HSE06-D3(BJ)//r2SCAN+rVV10 with a ωB97M-V cluster correction gives the reaction Mg-O-H* + Zr(NMe2)4 → Mg-O-Zr(NMe2)3* + HNMe2 (next cycle's ligand exchange; following O-H* + MgCp2 → O-Mg(C5H5)* + CpH and then O-Mg(C5H5)* + H2O → O-Mg(OH)* + CpH; the grafted Mg is bonded to two O and one OH of the surface) on α-cristobalite SiO2(101) slab with 4.9 single Si–OH groups per square nanometer of surface (1.63 nm² cell) (remark: r2SCAN+rVV10 missed its lab check on barriers; a barrierless path may exist; a lower path may exist; the starting surface has a lower form) an activation barrier (from the adsorbed state) of 0.44 eV, a transition-state energy (relative to the separated reactants) of -1.64 eV, a reverse barrier (from the adsorbed products) of 1.26 eV and an overall barrier (largest rise from any state to a later one, desorption included) of 1.30 eV.
rev-vdW-DF2//r2SCAN+rVV10 gives the reaction Ge-H* + MgCp2 → Ge-Mg(C5H5)* + CpH (ligand exchange on a hydrogen-ended surface) on Ge(100)-(2×1):H, one H per surface dimer atom (1.28 nm² cell) (remark: not checked against measurements) an activation barrier (from the adsorbed state) of 0.93 eV, a transition-state energy (relative to the separated reactants) of 0.51 eV, a reverse barrier (from the adsorbed products) of 0.68 eV and an overall barrier (largest rise from any state to a later one, desorption included) of 0.93 eV.
r2SCAN+rVV10 gives the etch step (*Si)SiF3 + Cl(g) → *Si• + SiClF3(g) (Cl• breaking the last Si-Si back bond; once the site has reacted with 2 F2) on Si(110), with one F on each top Si atom (1.25 nm² cell) (remark: this method missed its lab check on barriers; a barrierless path may exist; semilocal DFT tends to lower or remove radicals' barriers) an activation barrier (from the adsorbed state) of 0.21 eV, a reverse barrier (from the adsorbed products) of 3.72 eV and an overall barrier (largest rise from any state to a later one, desorption included) of 0.38 eV.
RPBE//r2SCAN+rVV10 gives the etch step (*Ge)2(*GeH)Si(OH) + H2O(g) → (*Ge)(*GeH)Si(OH)2 + *GeH (H2O breaking the Si-Ge back bond) on Si0.5Ge0.5(100) surface with OH on the Si atom and H on the Ge atom of every dimer, on alternating sides of the dimer row (at the Si that starts bonded to O at 1.66, Ge at 2.38, Ge at 2.39 and Ge at 2.46 Å, whose 2.39 Å bond breaks, 1.22 nm² cell) (remark: r2SCAN+rVV10 missed its lab check on barriers; one random arrangement of the alloy) an activation barrier (from the adsorbed state) of 1.53 eV, a transition-state energy (relative to the separated reactants) of 1.33 eV and a reverse barrier of 1.24 eV.